DFT results

PBEsol predicts that ScCo2 in P6_3/mmc has an electronic density of states near the Fermi level (within about 0.4 eV) of 1.239 states/eV per atom, a near-EF spin polarization of -20.59 % and a highest spin magnetic moment among all atomic sites of 0.618 μ_B.
PBEsol predicts that a neutral copper antisite on the titanium site (Cu_{Ti}) in TiNi2CuAl2 in Amm2 (24-atom cell) has an electronic density of states near the Fermi level (within about 0.4 eV) of 0.622 states/eV per atom.
r2SCAN+D3(BJ) predicts that a neutral S vacancy (site 3 of 4) in TaNb2WS8 in P-6m2 (48-atom cell) has an electronic density of states near the Fermi level (within about 0.4 eV) of 0.424 states/eV per atom.
WC gives SrAu2In in R-3m an electronic density of states near the Fermi level (within about 0.4 eV) of 0.453 states/eV per atom.